Calculated properties

PBE+D3(BJ) predicts that Mo₃VS₄Se₄ (space group #156) has a formation enthalpy of -0.84 eV/atom. AM05 predicts that TaHfSe₄ (space group #10) (remark: doubtful: it includes the strain energy of another functional's geometry) has a formation enthalpy of -1.03 eV/atom. RPBE gives Ag7Mg (space group P-6m2) (remark: doubtful: it includes the strain energy of another functional's geometry) a formation enthalpy of -0.02 eV/atom. PBE predicts that RuGe (space group #194) (started as NiAs type) has a formation enthalpy of -0.11 eV/atom. PBE gives IrCo3GeSi3 (space group Pm) (remark: doubtful: it includes the strain energy of another functional's geometry) a formation enthalpy of -0.44 eV/atom. MACE-MPA-0 (machine-learned potential) gives IrNi₃Ge₂Si₂ (space group #6) a formation enthalpy of -0.44 eV/atom. PBE+rVV10L predicts that WVS₂Se₂ (space group #156) (remark: doubtful: it includes the strain energy of another functional's geometry) has a formation enthalpy of -0.77 eV/atom. SevenNet-0 (machine-learned potential) gives Mg₂HfTiO₆ (space group #225) a formation enthalpy of -2.58 eV/atom. PBE gives SrBaHf₂O₆ (space group #225) (remark: doubtful: it includes the strain energy of another functional's geometry) a formation enthalpy of -3.28 eV/atom. revPBE gives TiSiC₂ (space group #156) (P3m1 order with 25% unlike pairs) (remark: doubtful: it includes the strain energy of another functional's geometry) a formation enthalpy of -0.15 eV/atom. PW91 predicts that HfVN₂ (space group #123) (remark: doubtful: it includes the strain energy of another functional's geometry) has a formation enthalpy of -1.53 eV/atom. RPBE predicts that Ti₃Co₃Ge₂Si (space group #174) has a formation enthalpy of -0.62 eV/atom. MACE-MPA-0 (machine-learned potential) predicts that CsCl-type RhMg has a formation enthalpy of -0.47 eV/atom. PBE predicts that LiGaVS₄ (space group #74) (remark: doubtful: it includes the strain energy of another functional's geometry) has a formation enthalpy of -0.87 eV/atom. PBEsol gives Mg₄NAsCl₂ (space group #119) a formation enthalpy of -1.01 eV/atom. PBE predicts that NaBaHfBiO₆ (space group #131) has a formation enthalpy of -2.23 eV/atom.